crystal & system & theory & remark & result \\
\hline
SbI$_3$/ZrS$_2$ van der Waals heterostructure & - & HSE06 with r2SCAN's spin-orbit shift & - & calculated energy gap of ZrS$_2$ 1.981 eV; calculated energy gap of SbI$_3$ 2.416 eV \\
B_Si at the C49-TiSi$_2$(010)/Si(001) interface & at a coverage of 0.84 × 10¹⁴ atoms cm⁻² & r2SCAN & another sort of site lies lower; an idealized interface; this method failed its lab check & ΔSBH for electrons (doped − undoped) 0.27 eV \\